Formula, Symmetry, System, Theory, Remark, Result, measured
beta-Cl2Mg, P-3m1, -, HSE06+D3, -, "ω of the strongest Raman mode in HSE06 254 1/cm; dS/dΩ of the strongest Raman line with ω > 50 cm⁻¹ (HSE06) 100.5 10⁻⁹ per cm and steradian; total Raman scattering efficiency above 50 cm⁻¹ (HSE06, LO modes excluded) 108.7 10⁻⁹ per cm and steradian; integrated intensity of the strongest Raman mode normalized to the total spectral area, calculated with HSE06 93 %; maximum phonon frequency ω_max at Γ (HSE06, no NAC) 356 1/cm", -
HgIn2O4, Fd-3m, -, HSE06, -, calculated direct gap E_g^dir 1.73 eV, -
CsNNb2O26W6, R3, -, r2SCAN+U, -, ΔE_f -2.16 eV per atom, -
(01-15) Ga2Li4Zn surface, R-3m, -, r2SCAN, -, γ_surf 0.81 J/m^2, -
Be2HP, I-42d, -, r2SCAN, -, magnetization M 0.00 μB per atom, -
(110) B2 AgMg surface, -, -, r2SCAN, -, E_vac − E_F 4.09 eV, -
Cd2Sn2As3P, C2, -, r2SCAN+rVV10, -, mean atomic volume 27.2 Å^3/atom, -
Mg2NiO4, Imma, "temperature: 600, bands: hse06, doping: 21", r2SCAN's bands fitted to HSE06's (with spin-orbit coupling), -, HSE06+SOC band gap of the bands used (negative for band overlap) 2.08 eV, -
GaAlO3, R-3, -, r2SCAN, -, ρ 5.30 g/cm³; formation energy with respect to competing phases 13 meV atom⁻¹; cohesive energy 5.68 eV per atom, -
VRh3, Pm-3m, (211) surface, r2SCAN, -, γ_surf 2.77 J/m^2, -
ζ-O5V2, -, -, r2SCAN+rVV10, -, bulk elastic modulus 70 GPa, O5V2 (Pmmn): bulk modulus = 50 GPa
Ba2O11U3, Cm, temperature: 600, Boltzmann equation in r2SCAN+U, -, "average lattice thermal conductivity at 600 K (r2SCAN+U) 1.22 W/mK; κ_lat along the lowest-conductivity axis (T = 600 K, BTE, r²SCAN+U) 1.16 W/mK; κ_lat anisotropy ratio (max/min) at 600 K from BTE calculations using r2SCAN with a Hubbard U correction 1.16; mean relative phonon linewidth at 600 K (BTE, r2SCAN+U) 7.70 %; wave-like tunneling fraction of the lattice thermal conductivity at 600 K from the Boltzmann transport equation with r2SCAN+U 42.00 %", -
CeGeO8Zr2, I-42m, -, r2SCAN, -, high-frequency relative permittivity 5.39; minimum optical phonon frequency at q = 0 103 1/cm; ω_max(Γ) with LO–TO splitting 771 1/cm; mean polar phonon frequency 136 1/cm, -
Cs2TiMo3O12, P321, (20-21) surface, r2SCAN, perhaps lowered by a distortion, γ_surf 0.27 J/m^2, -
BaY2S4, Pnma, -, "r2SCAN with the gap of HSE06, with independent particles", -, film extinction coefficient at 193 nm 1.28; Re(ñ) of the film at 193 nm 2.60, -
Ag6Mg9Sb8, F-43m, -, r2SCAN, -, shear modulus μ 17 GPa; E 45 GPa, -
(112) Ge2LuNiZn surface, I-4m2, ISPIN = 1, PBEsol, -, γ_surf 1.16 J/m^2, -
Ba2CdO6Sb, Fm-3m, -, r2SCAN, -, magnetization M 0.10 μB per atom, -
Ti4N3Cl2, P-3m1, spin-orbit: if heavy, r2SCAN with the coupling to phonons, -, "linear specific heat coefficient γ_el (r2SCAN, incl. any SOC correction) 12.96 mJ/(mol K²)", -
Fe3Ga3Mn2, Pmmm, -, "phonons alone in PBEsol, with the spins held in order, at 300 K", -, mean free path of conduction electrons at room temperature limited by lattice vibrations alone 10.4 nm; phonon-limited electrical resistivity at room temperature 33.55 μΩ-cm, -
Ga9N7O, P3m1, -, r2SCAN, -, ratio of the second-largest to the largest principal plasma energy 1; integrated solar absorptance A_sol of an optically flat surface 74 %; daylight transmittance at a film thickness of 200 nm 2 %; plasmonic quality factor −ε_1/ε_2 at 555 nm 0.00; reflectance R at λ = 555 nm 27 %; 555 nm reflectivity contrast between light polarizations 10 points, -
SnGeSi2, I-42d, (100) surface, r2SCAN, -, E_vac − E_VBM 5.09 eV, -
In2Se3Sn, P3m1, -, r2SCAN+rVV10, -, mean atomic volume 29.9 Å^3/atom, -
MgZnGeO4, Imma, -, HSE06, -, mean atomic volume 10.2 Å^3/atom, -